Calculated properties

We ran DFT-r2SCAN on TiAsSeS(0001) [P-3m1] and found that its ionization energy is 5.7 eV.
We ran DD-RSH-CAM on Pb₂OS [P4/nmm] and found that its calculated band gap by DD-RSH-CAM is 2.17 eV.
We ran DFT-r2SCAN on TbPdGa₂ [Cmcm] (remark: 4f moments left out) and found that its net magnetic moment is 0.0 μB/atom.
We ran DFT-PBEsol on Al on 3-plane GaP on Si(110) and found that its log10 of the density of mid-gap states is 13.40 per eV and cm² and its work of separation is 2.10 J/m².